Relaxed structures from a DFT study of Se on P's site at the In core of the 30° Shockley partial in InP (F-43m)

They can include metastable forms and reference structures, such as a clean host or a free molecule. Learned potentials proposed many of the starting structures, and made any amorphous part.

The defect in the dipole's cell (In288P287Se), relaxed in r2SCAN:
576
Lattice="22.3452 -20.4671 0.9988 21.172 20.4671 -0.9253 0 0 16.707" pbc="T T T"
P 13.005 9.79 -0.406
P 27.511 9.777 -0.255
In 15.434 10.628 -0.275
In 29.903 10.648 -0.34
P 17.894 6.387 -0.228
P 25.138 6.373 -0.195
In 20.311 7.226 -0.192
In 27.538 7.225 -0.249
P 20.284 9.781 -0.206
In 22.696 10.628 -0.201
P 15.468 13.191 -0.248
P 22.7 13.184 -0.161
In 17.892 14.039 -0.171
In 25.104 14.036 -0.196
In 25.21 3.819 -0.136
P 17.968 16.598 -0.075
P 25.132 16.59 -0.112
In 20.392 17.466 -0.054
In 15.858 0.441 0.034
In 22.936 0.412 0.022
P 13.521 -0.481 0.14
In 27.995 -2.986 0.236
In 13.549 -3.034 0.294
P 30.529 -7.228 0.391
P 32.976 -3.743 0.371
In 11.177 -6.565 0.485
In 32.949 -6.326 0.484
P 11.227 -4.051 0.496
P 8.738 -7.281 0.621
In 6.348 -3.005 0.741
In 35.417 -2.936 0.853
P 6.395 -0.443 0.875
In 4.062 0.469 0.996
P 42.966 -0.442 1.102
In 40.574 0.42 1.172
P 4.407 3.004 1.246
P 35.62 -0.4 1.285
In 6.861 3.833 1.306
P 6.922 6.39 1.42
In 35.934 3.903 1.528
P 9.976 -0.638 1.637
P 35.975 6.446 1.566
In 9.361 7.206 1.617
P 11.892 2.922 1.718
P 33.537 3.115 1.709
In 31.131 7.31 1.725
P 31.129 9.846 1.735
In 11.795 10.671 1.664
In 14.302 3.825 1.844
P 14.243 6.383 1.763
P 28.758 6.387 1.829
P 16.654 9.785 1.824
In 26.308 10.629 1.842
In 28.801 3.828 1.906
P 21.523 6.375 1.903
In 16.668 7.227 1.851
In 23.931 7.223 1.895
P 23.903 9.779 1.884
In 19.073 10.63 1.881
P 19.093 13.189 1.92
P 26.305 13.183 1.877
In 21.507 14.043 1.937
P 31.262 -0.462 1.986
P 19.183 2.974 1.953
P 26.413 2.965 1.959
In 21.593 3.821 1.968
P 21.569 16.6 2.031
In 23.98 17.468 2.003
P 24.173 -0.444 2.108
In 12.245 0.412 2.144
In 19.345 0.425 2.133
In 26.571 0.41 2.072
P 16.946 -0.428 2.184
P 19.533 -17.486 2.302
In 21.942 -16.619 2.25
P 22.006 -14.061 2.335
In 24.424 -13.211 2.34
In 21.996 -6.393 2.339
P 21.927 -3.838 2.262
In 17.102 -2.98 2.298
In 24.34 -2.996 2.27
In 33.506 0.64 2.341
In 17.211 -13.186 2.4
P 24.445 -10.652 2.371
P 17.204 -10.636 2.426
In 19.614 -9.791 2.375
In 26.867 -9.809 2.416
P 19.584 -7.237 2.357
P 26.855 -7.249 2.384
In 14.754 -6.402 2.448
P 14.709 -3.848 2.408
P 29.229 -3.842 2.357
In 31.65 -2.965 2.397
In 29.277 -6.4 2.46
In 9.964 -3.101 2.48
P 31.727 -10.684 2.56
In 12.377 -9.813 2.57
P 12.358 -7.266 2.609
P 34.164 -7.219 2.6
In 7.532 -6.434 2.719
In 36.598 -6.403 2.828
P 7.561 -3.885 2.779
In 7.827 0.43 2.806
P 36.661 -3.842 2.921
In 39.109 -3.013 3.019
P 2.977 -0.44 3.103
P 39.372 -0.462 3.239
In 0.59 0.434 3.163
In 36.984 0.369 3.353
P 8.135 2.93 3.378
P 37.101 2.956 3.569
In 10.593 3.725 3.746
P 10.584 6.31 3.727
In 34.772 7.277 3.671
In 32.374 3.986 3.821
P 32.345 6.513 3.798
In 13 7.212 3.833
P 13.006 9.787 3.772
In 29.92 10.665 3.838
In 27.549 7.24 3.921
P 27.523 9.793 3.92
In 15.431 10.634 3.902
P 15.457 13.199 3.929
P 15.526 2.97 3.97
P 30.033 2.965 3.965
In 17.951 3.816 4.026
In 25.208 3.823 4.041
P 17.887 6.373 3.951
P 25.149 6.378 3.979
In 20.305 7.221 3.987
P 20.286 9.779 3.97
In 22.699 10.632 3.976
P 22.716 13.191 4.014
In 17.882 14.038 4.011
In 25.124 14.051 3.981
In 30.115 0.383 4.11
P 22.811 2.968 4.064
P 17.947 16.597 4.113
P 25.192 16.612 4.063
In 20.368 17.462 4.127
P 27.728 -0.455 4.197
P 20.581 -0.439 4.207
In 15.659 0.425 4.235
In 22.973 0.417 4.188
P 23.132 -17.475 4.336
In 25.554 -16.612 4.341
In 20.719 -2.99 4.346
In 18.322 -16.627 4.397
P 25.629 -14.055 4.433
In 20.802 -13.207 4.429
P 23.207 -7.244 4.435
In 18.38 -6.393 4.449
P 18.318 -3.841 4.38
P 25.562 -3.848 4.377
In 27.98 -2.999 4.42
P 13.221 -0.436 4.368
P 18.392 -14.065 4.474
In 28.056 -13.209 4.5
P 20.814 -10.649 4.462
P 28.091 -10.647 4.516
In 16.005 -9.795 4.527
In 23.229 -9.801 4.456
P 15.976 -7.247 4.519
In 25.627 -6.405 4.461
P 32.991 -3.732 4.543
In 13.477 -2.985 4.475
P 13.603 -10.651 4.623
In 30.52 -9.798 4.629
P 30.533 -7.223 4.567
In 11.114 -6.356 4.672
In 32.953 -6.318 4.659
P 11.059 -3.767 4.69
P 8.732 -7.253 4.799
In 6.435 -2.998 4.91
In 35.458 -2.977 5.02
P 6.739 -0.44 5
In 4.296 0.428 5.138
In 33.594 0.646 5.139
P 42.885 -0.445 5.292
In 40.498 0.425 5.371
P 4.446 2.983 5.412
P 35.84 -0.474 5.484
In 6.885 3.817 5.463
P 6.933 6.38 5.583
In 35.958 3.898 5.673
P 35.981 6.445 5.739
In 9.366 7.206 5.785
In 11.795 10.672 5.839
P 11.841 2.886 5.924
P 33.572 3.099 5.865
P 14.229 6.36 5.944
In 31.134 7.301 5.903
P 31.128 9.841 5.914
In 14.272 3.794 6.033
In 28.807 3.833 6.03
P 28.755 6.391 6.001
In 16.656 7.215 6.026
P 16.649 9.777 5.997
In 26.307 10.622 6.018
P 19.189 2.974 6.127
P 26.415 2.968 6.131
In 21.598 3.82 6.144
P 21.526 6.374 6.079
In 23.935 7.221 6.068
P 23.902 9.776 6.06
In 19.07 10.624 6.055
P 19.096 13.183 6.091
P 26.299 13.174 6.06
In 21.51 14.042 6.107
P 31.468 -0.385 6.18
P 21.577 16.601 6.194
In 23.986 17.477 6.159
P 16.967 -0.437 6.281
P 24.145 -0.448 6.301
In 19.361 0.424 6.268
In 26.532 0.414 6.269
In 21.926 -16.615 6.428
P 21.924 -3.84 6.448
P 19.515 -17.482 6.473
P 22.002 -14.058 6.512
In 24.418 -13.199 6.519
P 24.447 -10.642 6.547
P 19.582 -7.237 6.542
In 21.994 -6.395 6.52
P 14.71 -3.857 6.535
P 29.258 -3.817 6.529
In 17.101 -2.988 6.454
In 24.336 -2.998 6.451
In 17.212 -13.185 6.573
P 17.206 -10.634 6.611
In 19.615 -9.791 6.556
In 26.87 -9.798 6.595
P 26.866 -7.237 6.56
In 14.759 -6.409 6.605
In 29.29 -6.382 6.635
In 31.679 -2.913 6.568
In 12.1 0.401 6.564
P 31.728 -10.685 6.734
In 12.374 -9.819 6.703
P 12.36 -7.274 6.699
P 34.161 -7.219 6.776
In 7.526 -6.448 6.909
In 9.927 -3.098 6.918
In 36.596 -6.407 7.017
P 7.529 -3.904 7.001
P 36.649 -3.847 7.126
In 39.089 -3 7.207
P 3.008 -0.428 7.191
In 7.683 0.448 7.233
In 0.614 0.435 7.278
P 39.315 -0.446 7.461
In 36.928 0.449 7.598
P 8.09 2.967 7.58
P 9.932 -0.629 7.746
P 37.106 3.005 7.754
In 34.762 7.289 7.832
In 10.562 3.745 7.941
In 32.354 3.91 7.936
P 10.575 6.324 7.906
P 13.005 9.791 7.947
P 32.354 6.46 7.964
In 12.996 7.217 8.01
In 29.906 10.645 8.013
P 15.555 2.974 8.143
P 29.997 3 8.129
P 17.894 6.387 8.126
In 27.545 7.22 8.098
P 20.284 9.781 8.147
P 27.513 9.774 8.099
In 15.434 10.628 8.078
P 15.468 13.191 8.104
In 30.165 0.45 8.201
P 22.81 2.965 8.244
In 17.966 3.835 8.198
In 25.213 3.818 8.216
P 25.142 6.373 8.159
In 20.311 7.226 8.161
In 22.696 10.628 8.151
P 22.7 13.184 8.192
In 17.893 14.038 8.182
In 25.104 14.036 8.157
P 25.132 16.59 8.242
P 27.779 -0.438 8.341
P 17.97 16.596 8.275
In 20.393 17.466 8.299
P 20.533 -0.434 8.393
In 15.858 0.441 8.388
In 22.936 0.412 8.376
P 23.14 -17.476 8.5
In 25.563 -16.614 8.499
In 20.701 -2.986 8.523
P 13.521 -0.481 8.494
In 18.338 -16.616 8.578
P 25.633 -14.057 8.599
In 20.806 -13.203 8.608
P 20.82 -10.646 8.639
In 23.235 -9.798 8.635
P 23.216 -7.241 8.611
In 18.364 -6.388 8.627
In 25.634 -6.397 8.637
P 18.294 -3.833 8.559
P 25.575 -3.84 8.552
In 13.549 -3.034 8.647
In 27.994 -2.985 8.586
P 18.397 -14.058 8.65
In 28.062 -13.222 8.667
P 28.092 -10.656 8.69
In 15.988 -9.791 8.702
P 15.956 -7.237 8.699
P 30.529 -7.228 8.744
P 32.975 -3.744 8.719
P 13.576 -10.626 8.799
In 30.518 -9.803 8.804
In 11.177 -6.565 8.839
In 32.949 -6.327 8.836
P 11.226 -4.051 8.85
P 8.738 -7.283 8.976
In 6.348 -3.004 9.095
In 35.415 -2.942 9.2
P 6.395 -0.442 9.229
In 4.062 0.47 9.35
P 42.967 -0.442 9.455
In 40.576 0.421 9.518
P 35.628 -0.402 9.631
P 4.407 3.004 9.6
In 6.861 3.833 9.66
P 6.922 6.391 9.774
In 35.946 3.902 9.855
P 35.976 6.445 9.903
P 9.975 -0.638 9.992
P 33.539 3.123 10.021
In 9.361 7.207 9.97
In 11.795 10.672 10.018
P 11.891 2.922 10.071
P 14.243 6.383 10.116
In 31.14 7.296 10.052
P 31.132 9.836 10.087
In 14.301 3.825 10.197
In 28.81 3.828 10.233
P 28.762 6.386 10.183
In 16.667 7.227 10.204
In 23.931 7.224 10.245
P 16.653 9.785 10.177
P 23.903 9.779 10.237
In 19.073 10.63 10.234
In 26.308 10.629 10.192
P 26.305 13.183 10.23
P 31.256 -0.46 10.323
P 19.183 2.974 10.307
P 26.422 2.966 10.311
In 21.593 3.821 10.321
P 21.523 6.375 10.257
P 19.093 13.189 10.274
In 21.507 14.043 10.29
In 26.57 0.411 10.421
P 21.569 16.601 10.384
In 23.979 17.468 10.356
P 16.946 -0.428 10.538
P 24.172 -0.444 10.462
In 12.245 0.412 10.498
In 19.345 0.425 10.487
P 19.536 -17.486 10.645
In 21.945 -16.618 10.602
P 21.927 -3.838 10.615
In 24.34 -2.995 10.622
In 33.501 0.654 10.612
P 22.007 -14.061 10.688
In 17.212 -13.186 10.746
In 24.425 -13.21 10.694
P 24.446 -10.651 10.724
In 19.614 -9.791 10.727
P 19.584 -7.237 10.71
P 26.857 -7.248 10.737
In 21.996 -6.393 10.692
P 29.231 -3.839 10.709
In 17.102 -2.98 10.652
In 31.652 -2.965 10.744
P 17.204 -10.636 10.778
In 26.868 -9.808 10.769
In 14.754 -6.402 10.8
In 29.279 -6.399 10.812
P 14.709 -3.848 10.761
In 9.963 -3.101 10.834
P 31.727 -10.683 10.914
In 12.376 -9.814 10.918
P 12.358 -7.268 10.963
P 34.164 -7.217 10.953
In 7.532 -6.433 11.071
P 7.56 -3.884 11.133
In 36.6 -6.405 11.18
In 7.827 0.43 11.16
P 36.664 -3.842 11.269
In 39.114 -3.017 11.37
P 2.977 -0.44 11.457
In 0.59 0.435 11.516
P 39.381 -0.464 11.59
In 36.993 0.353 11.699
P 8.135 2.93 11.732
P 37.11 2.946 11.9
In 32.303 4.015 12.04
In 34.782 7.278 12.001
In 10.593 3.725 12.1
P 10.584 6.31 12.08
P 13.006 9.787 12.125
P 32.35 6.523 12.155
In 13 7.213 12.187
In 29.92 10.664 12.184
P 15.525 2.97 12.323
P 30.02 2.955 12.322
P 17.887 6.374 12.304
P 25.147 6.379 12.331
In 20.304 7.221 12.34
In 27.545 7.242 12.265
P 20.286 9.779 12.323
P 27.522 9.795 12.272
In 15.431 10.635 12.255
In 22.698 10.633 12.328
P 15.457 13.199 12.282
In 25.124 14.051 12.333
P 22.811 2.968 12.416
In 17.951 3.816 12.38
In 25.208 3.824 12.389
P 22.715 13.192 12.368
In 17.883 14.037 12.365
P 25.192 16.612 12.416
P 27.727 -0.455 12.548
In 22.973 0.417 12.541
In 30.115 0.369 12.456
P 17.948 16.597 12.468
In 20.369 17.461 12.481
P 20.581 -0.439 12.561
In 15.659 0.425 12.589
P 23.132 -17.475 12.69
In 18.339 -16.626 12.741
In 25.554 -16.612 12.695
P 18.318 -3.841 12.733
P 25.562 -3.848 12.73
In 20.719 -2.99 12.699
P 13.221 -0.436 12.722
P 18.39 -14.065 12.824
P 25.629 -14.055 12.787
In 20.803 -13.207 12.782
P 20.814 -10.649 12.814
In 23.23 -9.801 12.809
P 23.208 -7.243 12.788
In 18.38 -6.394 12.802
In 25.628 -6.405 12.815
In 13.477 -2.985 12.828
In 27.98 -3.001 12.772
In 28.056 -13.209 12.854
P 28.092 -10.646 12.869
In 16.005 -9.795 12.877
P 15.976 -7.247 12.872
P 30.534 -7.221 12.921
P 32.992 -3.726 12.898
P 13.603 -10.653 12.975
In 30.52 -9.796 12.982
In 11.114 -6.356 13.025
In 32.954 -6.317 13.012
P 11.059 -3.768 13.044
P 8.732 -7.254 13.151
In 6.435 -2.998 13.263
In 35.466 -2.994 13.375
P 6.739 -0.44 13.354
In 33.593 0.519 13.399
In 4.296 0.428 13.492
P 42.885 -0.445 13.646
In 40.499 0.426 13.726
P 35.865 -0.483 13.841
P 4.445 2.983 13.766
In 6.885 3.817 13.817
P 6.934 6.38 13.937
In 36.104 3.939 14.017
P 35.976 6.463 14.091
In 9.366 7.206 14.138
Se 33.562 3.124 14.243
In 31.116 7.31 14.25
In 11.795 10.672 14.192
P 11.841 2.886 14.278
P 14.23 6.36 14.298
P 31.127 9.846 14.265
In 14.272 3.794 14.387
In 28.793 3.846 14.381
P 21.525 6.374 14.432
P 28.745 6.398 14.354
In 16.656 7.215 14.379
In 23.933 7.222 14.42
P 16.649 9.777 14.35
P 23.901 9.776 14.413
In 19.07 10.624 14.409
In 26.306 10.623 14.37
P 19.096 13.184 14.446
P 26.299 13.175 14.413
P 31.468 -0.379 14.537
P 19.189 2.974 14.48
P 26.411 2.967 14.482
In 21.598 3.82 14.496
In 21.51 14.042 14.461
P 21.577 16.601 14.548
In 23.986 17.477 14.513
P 16.967 -0.438 14.634
In 19.36 0.424 14.621
In 26.534 0.412 14.624
P 24.147 -0.447 14.654
P 19.513 -17.482 14.828
In 21.927 -16.615 14.783
P 21.924 -3.84 14.802
In 17.101 -2.988 14.808
In 24.336 -2.998 14.805
P 22.001 -14.058 14.865
In 17.223 -13.178 14.926
In 24.418 -13.199 14.872
P 24.447 -10.641 14.9
In 19.617 -9.79 14.909
In 26.871 -9.798 14.949
P 19.582 -7.236 14.895
P 26.867 -7.236 14.914
In 21.995 -6.394 14.874
P 14.709 -3.858 14.888
P 29.259 -3.814 14.883
In 31.682 -2.917 14.928
In 12.101 0.401 14.917
P 17.205 -10.63 14.964
In 14.759 -6.41 14.958
In 29.292 -6.38 14.99
P 31.728 -10.685 15.088
In 12.375 -9.82 15.055
P 12.36 -7.275 15.052
P 34.161 -7.218 15.13
In 7.525 -6.448 15.261
In 9.927 -3.098 15.272
In 36.596 -6.41 15.372
P 7.529 -3.904 15.354
P 36.65 -3.849 15.485
P 3.007 -0.428 15.545
In 39.091 -3.001 15.562
In 0.613 0.435 15.633
In 7.683 0.448 15.586
P 39.315 -0.445 15.816
P 8.09 2.966 15.933
In 36.928 0.439 15.973
P 9.932 -0.629 16.099
P 37.103 2.999 16.128
In 34.776 7.294 16.208
In 10.562 3.745 16.295
P 10.575 6.324 16.259
P 32.35 6.504 16.317
In 12.996 7.216 16.363
P 15.555 2.974 16.496
P 29.959 2.989 16.484
In 32.26 3.99 16.468
In 30.176 0.439 16.58
P 22.808 2.965 16.596
In 17.966 3.835 16.551
P 20.534 -0.434 16.746
P 27.783 -0.437 16.695
P 23.138 -17.476 16.855
In 18.346 -16.618 16.941
In 25.562 -16.614 16.853
P 18.294 -3.833 16.912
P 25.576 -3.839 16.905
In 20.701 -2.986 16.877
P 18.394 -14.059 17.006
P 25.632 -14.057 16.952
In 20.806 -13.204 16.963
In 28.062 -13.222 17.02
P 28.092 -10.656 17.043
P 20.82 -10.647 16.993
In 23.235 -9.798 16.989
P 23.216 -7.241 16.965
In 18.365 -6.388 16.981
In 25.635 -6.397 16.99
In 15.99 -9.789 17.059
P 15.956 -7.236 17.053
P 13.576 -10.624 17.153
In 30.518 -9.803 17.157
